First-principles data

| Crystal | System | Theory | Remark | Result |
|---|---|---|---|---|
| amorphous In-Ga-Zn oxide (In:Ga:Zn = 2:1:1) | O atom (neighbours Zn at 1.95 Å (which has 4 O), Zn at 2.01 Å (4 O), In at 2.04 Å (4 O), Zn at 2.34 Å (5 O); 3.06 Å from the defect) at an O vacancy (charge 0; the missing O was bonded to 3 In and 1 Zn; nearest metals Zn at 1.7 Å, In at 2.1 Å, In at 2.1 Å, In at 2.6 Å and In at 3.5 Å) | HSE06 ΔSCF on r2SCAN geometries | not checked against measurements; a learned potential made the glass | ΔE_B(O 1s) with respect to the pristine-film O average -0.08 eV |
| clean (100) surface of TiN | reaction MoCl5 → MoCl4* + Cl* at a full inhibitor layer of hexanethiol (bound by HexSH → C6H13S* + ½ H2; 5.6 per nm²), less one molecule per cell,, 1.78 nm² cell, gas at 10 Pa | transition-state theory on optB88-vdW//r2SCAN+rVV10 | not checked against measurements; from a constrained structure, not a true saddle; other bonds change too; the adsorbed precursor is ionized, so this holds only at about one per cell; the inhibitors move aside, over an unknown barrier; the top may be a constrained point on the way into the layer; with estimated vibrations | base-10 logarithm of the per-site net rate in s⁻¹ at 250 °C, assuming no competing reactions 3.5; base-10 logarithm of the per-site net rate in s⁻¹ at 400 °C, assuming no competing reactions 2.3; base-10 logarithm of the per-site net rate in s⁻¹ at 550 °C, assuming no competing reactions 1.5 |
| H at the coincidence boundary between Rh (111) and TiN (001) | one solute atom per 1.00 nm², matched at 16:11 surface cells, rotated by 4.3°, TiN strained by 2.4% and -0.8% | r²SCAN | not checked against measurements; an idealized interface, with no sites tried inside the TiN | segregation energy from interstitial solution in bulk rhodium to the energetically most favourable site (negative if bound) -0.24 eV |
| gas-phase dissociation SiHMe(OEt) → SiMe(OEt) + H | - | ωB97M-V//ωB97X-D3(BJ) | not checked against measurements | bond cleavage energy at 0 K 2.13 eV |